compound  space group  system  method  remark  result  measured
ScTeCl  -  atomically thin sheet, at the lattice parameters of GaTeCl  HSE  -  ionization energy 7.73 eV  -
SnCoAg₂  Pm, monoclinic  -  GGA-PBE  -  average first-shell bond length around the Co site 2.825 angstrom  -
ordered Mg₀.₂₅Cd₀.₂₅Zn₀.₅O  P3m1, trigonal  (0001) plane strained biaxially by +0.75%  GGA-PBEsol  -  conduction-band effective mass 0.14 m₀  -
ordered Sc₀.₅In₀.₅N  P4/mmm, tetragonal  -  GGA-PBEsol  without LO-TO splitting  highest phonon wavenumber at q = 0 (without LO–TO splitting) 507 1/cm  -
RuGe  P213  on the lattice of RuSi  GGA-PBE  -  G_VRH 113.6 GPa; E_VRH 300.8 GPa; c11 398.0 GPa; c12 226.9 GPa; c44 137.4 GPa  -
TiO₂-II  -  uniaxial [001] strain of -0.5%  GFN1-xTB (tight binding)  without LO-TO splitting  highest phonon wavenumber at q = 0 (without LO–TO splitting) 707 1/cm  unstrained TiO2 (rutile, P42/mnm): highest zone-centre phonon 826 cm⁻¹ (Raman-active B2g mode)
Fe₃VN  Pm3̄m, cubic  -  MACE-MPA-0 (machine-learned potential)  -  G_VRH 95.46 GPa; E_VRH 247.4 GPa; c11 345.1 GPa; c12 130.3 GPa; c44 88.25 GPa  -
silver subfluoride (Ag₂F)  -  -  DFT-LDA  -  DOS near EF (about ±0.2 eV) 0.122 states/eV per atom  -
VTi₃Na₂O₉  C2/m, monoclinic  -  r²SCAN  -  largest local magnetic moment (spin contribution) 0.980 Bohr magnetons  -
KBaSnNbO6  F-43m  -  MACE-MPA-0 (machine-learned potential)  -  aggregate compressional wave velocity VP 6.685 km/s; polycrystalline shear wave velocity 3.932 km/s; Debye temperature from elastic constants 538.6 K  -
Re₂TeMoO₁₂  P4mm, tetragonal  -  GGA-PBEsol  -  mass per unit volume 5.586 g/cm^3; lattice parameter a 5.387 angstrom; cell parameter along the c axis 8.071 angstrom; ⟨dNN⟩ (Te site, 6-fold coordination) 2.069 angstrom  -
ordered FeS₀.₅Te₀.₅  -  atomically thin sheet  MS2  doubtful  electron work function 4.41 eV  -